[harmonic transition-state theory on RPBE//rev-vdW-DF2] reaction Cu(P(CH3)3)(acac)* → Cu(P(CH3)3)* + acac* on Al-terminated θ-CuAl2(001) precovered with 21.9 Cu per nm², 1.83 nm² cell, acac: acetylacetonate (remark: the saddle has no imaginary mode on a rigid slab; the surface itself rearranges; counts from the reactant's rearranged layer; the layer is metastable; may be too fast, as any rise to the separated fragments isn't counted): log10 of the fraction of gas-phase collisions with the surface that lead to reaction at 300 °C = -5.6
[harmonic transition-state theory on optB88-vdW//rev-vdW-DF2] the reaction HCOOH* → HCO* + OH* on Ru(0001) precovered with 5.9 CH3 per nm², 1.02 nm² cell (remark: the same calculation in rev-vdW-DF2 missed its lab check on clean surfaces' barriers; any barrier to entering the layer is left out): log10 of the reactive sticking coefficient at 300 °C, neglecting site blocking by the layer = 0.0